Computed values

According to DFT-PBEsol, the (110) surface plane of Co₂Fe₃NiPt₄ [Pmm2, No. 25] (film 6.4 angstroms in thickness) has a nearest-neighbor distance averaged over all atoms of 2.532 Å, a film thickness measured between the outermost atomic centers of 4.297 Å and a minimum distance between any two atoms of 2.448 Å.